First-principles data

adsorbed CO on fluorinated monoclinic-phase ZrO2(001) with a bridging F density of 7.5 nm⁻² (coverage 0.93 per nm², intact) was studied in r2SCAN+rVV10, where its shortest C-Zr bond length between adsorbate and surface equals 2.58 Å and its largest adsorption-induced change in C-O bond length equals -0.005 Å.
CO on the Si-terminated ZrSi2(021) surface (axes c < a < b) was studied in rev-vdW-DF2, where its minimum adsorbate–surface C–Zr distance equals 2.26 Å and its length of the C–O bond in the adsorbed state equals 1.15 Å.
Within r2SCAN+rVV10, the enol tautomer of acetylacetone on pristine ZrN(100) (coverage 0.73 per nm², intact) is found to have a shortest C-Zr bond length between adsorbate and surface of 2.43 Å, a shortest O-Zr bond length between adsorbate and surface of 2.14 Å, a largest adsorption-induced change in C-O bond length of 0.195 Å, a largest Δr(C–C) upon adsorption of 0.101 Å and a largest adsorption-induced change in O-H bond length of -0.048 Å.